Calculated properties

DD-PBE0 on HSE06 geometries predicts that a pair made of an oxygen-site vacancy and the hydrogen interstitial in quartz-type germanium dioxide (charge 0, spin 1/2, about C1 symmetry, nucleus: Ge with 3 O at 1.78 to 2.17 Å, 2.78 Å from the atom with the most spin) (remark: this charge is never the stable one; the isotropic part lacks core polarization) has an isotropic ⁷³Ge hyperfine constant of -641 MHz and a ⁷³Ge axial hyperfine parameter b (defined by A∥ = a + 2b) of -2.89 MHz. r2SCAN on HSE06 geometries predicts that C on Si's site next to a vacancy of Si in zinc-blende SiGe [F-43m] (an ordered alloy, charge +1, spin 1/2, about Cs symmetry, nucleus: Ge with 3 Si at 2.40 to 2.43 Å, 4.16 Å from the atom with the most spin) (remark: sensitive to the k-mesh; the isotropic part lacks core polarization) has an isotropic ⁷³Ge hyperfine constant of -65.3 MHz and a ⁷³Ge axial hyperfine parameter b (defined by A∥ = a + 2b) of -8.65 MHz.